Calculated properties

Q: What does DFT-r2SCAN give for CeEuOS2 (space group P4/nmm)?
A: The average Ce Bader charge is 2.20 e, the average Eu Bader charge is 1.66 e, the average O Bader charge is -1.24 e and the average S Bader charge is -1.31 e.

Task: estimate the DFT-r2SCAN result for La11Pd4Zn9 (space group #65).
Answer: average La Bader charge 1.19 e, average Pd Bader charge -1.28 e and average Zn Bader charge -0.89 e

Q: What does DFT-r2SCAN give for Ba3ZnIn3 (space group #12)?
A: The average Ba Bader charge is 1.14 e, the average Zn Bader charge is -0.55 e and the average In Bader charge is -0.96 e.

Q: What does DFT-r2SCAN give for Ba4ZrN4 (space group #2)?
A: The average Ba Bader charge is 1.30 e, the average Zr Bader charge is 2.10 e and the average N Bader charge is -1.83 e.

Q: What does r2SCAN+U give for CaZnMn3Si5O15 (space group P-1)?
A: The average Ca Bader charge is 1.64 e, the average Zn Bader charge is 1.39 e, the average Mn Bader charge is 1.58 e, the average Si Bader charge is 3.32 e and the average O Bader charge is -1.63 e.

Task: estimate the DFT-r2SCAN result for CrCoIr2 (space group #38).
Answer: average Cr Bader charge 1.01 e, average Co Bader charge 0.25 e and average Ir Bader charge -0.63 e

Q: What does DFT-r2SCAN give for V2W3Al (space group #12)?
A: The average V Bader charge is 0.55 e, the average W Bader charge is -0.64 e and the average Al Bader charge is 0.83 e.

Q: What does DFT-r2SCAN give for La5Pt2Ge5 (space group #12)?
A: The average La Bader charge is 1.52 e, the average Pt Bader charge is -1.32 e and the average Ge Bader charge is -0.99 e.

Task: estimate the DFT-r2SCAN result for Au13Al2 (space group #2).
Answer: average Au Bader charge -0.31 e and average Al Bader charge 2.02 e

Task: estimate the r2SCAN+U result for Na2CoFeF8 (space group #65).
Answer: average Na Bader charge 0.91 e, average Co Bader charge 1.99 e, average Fe Bader charge 2.14 e and average F Bader charge -0.74 e

Task: estimate the DFT-r2SCAN result for Hf5Ge2Sb2 (space group #64).
Answer: average Hf Bader charge 1.30 e, average Ge Bader charge -1.67 e and average Sb Bader charge -1.58 e

Q: What does DFT-r2SCAN give for V3Al (space group #123)?
A: The average V Bader charge is 0.10 e and the average Al Bader charge is -0.30 e.

Q: What does DFT-r2SCAN give for PuGa2 (space group P6/mmm)?
A: The average Pu Bader charge is 1.33 e and the average Ga Bader charge is -0.67 e.

Task: estimate the DFT-r2SCAN result for Sc3MnC4 (space group #71).
Answer: average Sc Bader charge 1.65 e, average Mn Bader charge 0.51 e and average C Bader charge -1.37 e

Q: What does DFT-r2SCAN give for Sc5Ga2 (space group Ibam)?
A: The average Sc Bader charge is 1.07 e and the average Ga Bader charge is -2.68 e.

Q: What does r2SCAN+U give for Cr3Sb(PO4)6 (space group #1)?
A: The average Cr Bader charge is 2.25 e, the average Sb Bader charge is 3.28 e, the average P Bader charge is 3.91 e and the average O Bader charge is -1.40 e.

Task: estimate the r2SCAN+rVV10 result for CaZr4Se8 (space group R-3m).
Answer: average Ca Bader charge 1.48 e, average Zr Bader charge 1.93 e and average Se Bader charge -1.15 e

Task: estimate the DFT-r2SCAN result for La2PdN2 (space group #139).
Answer: average La Bader charge 1.77 e, average Pd Bader charge -0.34 e and average N Bader charge -1.60 e

Q: What does DFT-r2SCAN give for Y2CuGa (space group #11)?
A: The average Y Bader charge is 1.56 e, the average Cu Bader charge is -1.44 e and the average Ga Bader charge is -1.69 e.

Task: estimate the DFT-r2SCAN result for Hf3MnRu4 (space group #123).
Answer: average Hf Bader charge 1.57 e, average Mn Bader charge 0.66 e and average Ru Bader charge -1.35 e

Q: What does DFT-r2SCAN give for Ti3Si (space group #221)?
A: The average Ti Bader charge is 0.67 e and the average Si Bader charge is -2.00 e.

Q: What does DFT-r2SCAN give for TiV6Mn2 (space group #12)?
A: The average Ti Bader charge is 1.05 e, the average V Bader charge is 0.21 e and the average Mn Bader charge is -1.14 e.

Q: What does r2SCAN+rVV10 give for C8H5CoKO5 (space group #15)?
A: The average K Bader charge is 0.89 e, the average Co Bader charge is 1.42 e, the average H Bader charge is 0.15 e, the average C Bader charge is 0.41 e and the average O Bader charge is -1.27 e.

Q: What does DFT-r2SCAN give for CuGaAl6 (space group P4/mmm)?
A: The average Cu Bader charge is -0.98 e, the average Ga Bader charge is -0.90 e and the average Al Bader charge is 0.31 e.

Task: estimate the r2SCAN+rVV10 result for In2HfF6 (space group #164).
Answer: average In Bader charge 0.94 e, average Hf Bader charge 2.90 e and average F Bader charge -0.80 e

Task: estimate the DFT-r2SCAN result for LiZnInF6 (space group P42nm).
Answer: average Li Bader charge 0.93 e, average Zn Bader charge 1.53 e, average In Bader charge 2.20 e and average F Bader charge -0.78 e

Q: What does DFT-r2SCAN give for Rb3TeF7 (space group P4/mbm)?
A: The average Rb Bader charge is 0.91 e, the average Te Bader charge is 2.72 e and the average F Bader charge is -0.78 e.

Q: What does r2SCAN+U+rVV10 give for K3Tl3CrBr8 (space group #12)?
A: The average K Bader charge is 0.84 e, the average Tl Bader charge is 0.68 e, the average Cr Bader charge is 1.30 e and the average Br Bader charge is -0.73 e.

Task: estimate the r2SCAN+rVV10 result for Rb3NaTl2Cl6 (space group #12).
Answer: average Rb Bader charge 0.85 e, average Na Bader charge 0.90 e, average Tl Bader charge 0.71 e and average Cl Bader charge -0.81 e

Task: estimate the DFT-r2SCAN result for Sr5Ag5Zn2 (space group C2/m).
Answer: average Sr Bader charge 1.32 e, average Ag Bader charge -1.13 e and average Zn Bader charge -0.48 e

Task: estimate the DFT-r2SCAN result for LaIrSi (space group P21/c).
Answer: average La Bader charge 1.54 e, average Ir Bader charge -2.01 e and average Si Bader charge 0.47 e

Task: estimate the r2SCAN+rVV10 result for SrYScTe4 (space group #10).
Answer: average Sr Bader charge 1.48 e, average Y Bader charge 1.85 e, average Sc Bader charge 1.72 e and average Te Bader charge -1.26 e